Crystal  Space group  Case  Method  Remark  Result
IrScBiO6  P2_1/c  -  r2SCAN+rVV10  -  calculated E_g^dir 0.47 eV
Mo2SnSe5  P1  -  r2SCAN+rVV10  -  magnetization M 0.00 Bohr magnetons per atom
CoBa2N  I4/mcm  -  r2SCAN  -  enthalpy of formation -0.42 eV per atom
Tc3Ti7O20  I4_1md  -  r2SCAN+U  -  magnetization M 0.10 Bohr magnetons per atom
YFeC2  Amm2  -  r2SCAN  -  density ρ 5.63 g/cm^3; decomposition energy ΔE_d (compound minus competing phases) 28 meV per atom; atomization energy per atom 6.29 eV per atom; DOS at E_F 0.04 per eV per atom
MgMnTa2Se6  Imm2  -  r2SCAN+rVV10  -  calculated bandgap 0.00 eV
ZnBaSbTe4  P2_1/c  -  r2SCAN+rVV10  -  magnetization M 0.00 Bohr magnetons per atom
Ba2CaMnSe4  P21/m  -  r2SCAN  -  average volume per atom 29.9 Å^3/atom
Ti5ScN6  C2/m  -  r2SCAN  -  density ρ 5.23 g/cm^3; decomposition energy ΔE_d (compound minus competing phases) 9 meV per atom; atomization energy per atom 6.66 eV per atom; DOS at E_F 0.36 per eV per atom
TiNb3Fe4Al16  P4/mmm  -  r2SCAN  -  shear modulus 93 GPa; E 226 GPa
Ga2CoFe  P4/mmm  -  r2SCAN  -  density ρ 8.75 g/cm^3; decomposition energy ΔE_d (compound minus competing phases) 128 meV per atom; atomization energy per atom 3.83 eV per atom; DOS at E_F 0.34 per eV per atom
BaTcO3  Pm-3m  -  r2SCAN  -  largest atomic magnetic moment 1.49 μB; magnetic polarization J 0.00 T; ferromagnetic stabilization energy relative to the lowest competing magnetic order -413 meV per magnetic atom
LiCuTe  P4/nmm  (001) surface  r2SCAN+rVV10  -  specific surface energy 0.32 J m⁻²
Bi2RuO5  P-1  -  r2SCAN+rVV10  -  magnetization M 0.00 Bohr magnetons per atom
NiBiO2F  Cc  -  r2SCAN+rVV10  -  enthalpy of formation -1.60 eV per atom
Ti3WO8  C2/m  -  r2SCAN+rVV10  -  density ρ 5.99 g/cm^3; decomposition energy ΔE_d (compound minus competing phases) 21 meV per atom; atomization energy per atom 6.86 eV per atom; DOS at E_F 0.35 per eV per atom
HgAs2  P-3m1  -  HSE06  -  calculated bandgap 0.38 eV
(0001)-oriented SnIn4Fe6MnO18 surface  P312  -  r2SCAN+U  may be polar  specific surface energy 1.02 J m⁻²
LiGd2HI4  Pmma  -  r2SCAN  -  shear modulus 18 GPa; E 44 GPa
VMg7O8  Pmmm  -  r2SCAN+U  -  spin-spiral energy gain over the lowest collinear state 0.0 meV per magnetic atom; spin-spiral turn angle between the closest neighbors that turn, measured from collinear alignment 0.00 degrees; spin-spiral rotation angle per unit length 0 ° per nm
Mn2CuSrO5  P1  -  r2SCAN+U  the magnetic order is undecided  largest atomic magnetic moment 3.61 μB; magnetic polarization J 0.01 T; abs((N_↑ − N_↓)/(N_↑ + N_↓)) at E_F 13 %; ferromagnetic stabilization energy relative to the lowest competing magnetic order -18 meV per magnetic atom
MnLa2SrO6  C2  -  r2SCAN+U  -  enthalpy of formation -3.10 eV per atom
(101)-oriented SnMn4Te2 surface  I4/mmm  -  r2SCAN+rVV10  may be polar  specific surface energy 0.82 J m⁻²
PbF4  I4/mmm  -  r2SCAN  -  bulk modulus 42 GPa